{"formula": "CoIn", "sg": "Pm-3m", "xc": "GGA-PBEsol", "magnetic moment [μB/atom]": 0.15}
{"formula": "CoIrLu₂", "sg": "P4/mmm, no. 123", "case": "at 10 GPa", "xc": "r2SCAN+SOC", "magnetic moment [μB/atom]": 0.14}
{"formula": "Co₅Ni", "sg": "Cmmm, no. 65", "case": "+1.6% uniaxial strain along [100], other dimensions held", "xc": "r2SCAN+rVV10", "magnetic moment [μB/atom]": 1.67}
{"formula": "Co₅Ti₃", "sg": "Cmmm, no. 65", "case": "-0.5% uniaxial strain along [001]", "xc": "r²SCAN", "magnetic moment [μB/atom]": 0.23}
{"formula": "CrFe₃", "sg": "Pm3̄m, no. 221", "xc": "GGA-PBEsol", "remark": "doubtful", "magnetic moment [μB/atom]": 0.49}
{"formula": "FeIn4", "sg": "Im-3m", "xc": "MS-B86bl", "magnetic moment [μB/atom]": 0.39}
{"formula": "BaO₆RhSc", "sg": "P312, no. 149", "xc": "GGA-PBEsol", "magnetic moment [μB/atom]": 0.22}
{"formula": "AlGaNp", "sg": "P6/mmm, no. 191", "case": "+3.6% biaxial strain in the (0001) plane", "xc": "GGA-PBEsol", "magnetic moment [μB/atom]": 1.24}
{"formula": "GeMnSc", "sg": "I4/mmm, no. 139", "xc": "HSE", "magnetic moment [μB/atom]": 1.56}
{"formula": "Ra2LaOsO6", "sg": "Fm-3m", "case": "+3% biaxial strain in the (001) plane", "xc": "GGA-PBEsol", "magnetic moment [μB/atom]": 0.29}
{"formula": "MoCo4Pt", "sg": "F-43m", "case": "+3% biaxial strain in the (001) plane", "xc": "LDA", "magnetic moment [μB/atom]": 0.43}
{"formula": "CrF₆In", "sg": "R3̄, no. 148", "xc": "HLE16", "magnetic moment [μB/atom]": 0.38}